Calculated properties

atomic Cl adsorbed on amorphous SiO2 with 4.1 F per nm², surface concentration 0.69E14 cm-2 by r²SCAN+rVV10 (remark: one small patch, and a learned potential made the glass; the surface is metastable, as it has a lower form) → shortest nonbonded distance from adsorbate Cl to surface O 2.66 Å
ClF3 adsorbed on TiN(111) with O occupying all sites of the next N layer, not dissociated, surface concentration 1.08E14 cm-2 by r²SCAN+rVV10 (remark: an idealized termination; at best metastable, as a reacted form is lower in r2SCAN+rVV10) → shortest nonbonded distance from adsorbate Cl to surface O 2.53 Å, largest change in Cl-F bond length on adsorption 0.023 Å
adsorbed Cl2 on β-Si3N4(0001) with surface densities of 6.0 nm⁻² OH and 6.0 nm⁻² NH, not dissociated, surface concentration 0.67E14 cm-2 by r²SCAN+rVV10 (remark: the surface is metastable, as it has a lower form) → shortest nonbonded distance from adsorbate Cl to surface O 2.76 Å, largest change in Cl-Cl bond length on adsorption 0.011 Å